Crystal; Symmetry; Case; Functional; Remark; Isotropic ⁸⁹Y hyperfine coupling a [MHz]; Axial ⁸⁹Y hyperfine coupling b (A∥ = a + 2b) [MHz]
monoclinic O2Zr; -; Si_Zr-Y_Zr pair, charge 0, spin 1/2, about C1 symmetry, nucleus: Y with 7 O at 2.14 to 2.39 Å, part of the defect, 4.01 Å from the atom with the most spin; PBEsol on HSE06 geometries; "a lower, rearranged state exists; the isotropic part lacks core polarization"; 0.25; 0.02
cubic O3Y2; Ia-3, no. 206; Hf_Y-O_i pair, charge 0, spin 1/2, on the Y site with 6 O at a mean 2.28 Å, about C1 symmetry, nucleus: Y with 6 O at 2.25 to 2.30 Å, 4.15 Å from the atom with the most spin; DD-PBE0 on HSE06 geometries; "this charge is never the stable one; the isotropic part lacks core polarization"; -4.09; -1.49
HfO2; Pca21; F on O's site next to Y on Hf's site, charge +1, spin 1/2, on the O site with 3 Hf at a mean 2.10 Å, about C1 symmetry, nucleus: Y with 6 O at 2.19 to 2.36 Å and 1 F at 2.20 Å, part of the defect, 2.36 Å from the atom with the most spin; DFT-HSE06; "the electron may be partly the host's own; the isotropic part lacks core polarization"; 1.85; -0.52